With r2SCAN+rVV10//rev-vdW-DF2, we obtain for the reaction CH2NH2* → CH2* + NH2* on Ru(10-15) (remark: the same calculation in rev-vdW-DF2 missed its lab check) an activation energy (E_a) relative to the adsorbed reactant state of 1.12 eV.
Calculations on the reaction Mo(PhEt)2* → Mo(PhEt)* + PhEt* on Mo(110) (PhEt: ethylbenzene) with r2SCAN+rVV10//rev-vdW-DF2 (remark: the same calculation in rev-vdW-DF2 missed its lab check; the path may rise further; only an estimate, as no saddle converged) yield an activation energy (E_a) relative to the adsorbed reactant state of 1.04 eV and a transition-state energy referenced to the vapor-phase reactant of -1.48 eV.